Computed values

PBEsol predicts that Cs3V2CrF12 (Amm2) has an average bond length from Cr to its 6 closest atoms of 1.920 Å.